melt-quenched amorphous InGaZnO$_4$ (quench rate 3 K/ps), O atom (bonded to 3 In and 1 Ga; 3.25 Å from the defect) at an O vacancy holding one H (charge +1; as H on metal; the missing O was bonded to 2 In and 1 Ga; nearest metals Ga at 1.9 Å, In at 2.0 Å, In at 2.4 Å, Ga at 3.3 Å and Zn at 3.4 Å) | LAK on r2SCAN geometries (remark: such values missed their lab check; a learned potential made the glass) | quadrupole coupling C_Q of ¹⁷O: 4.47 MHz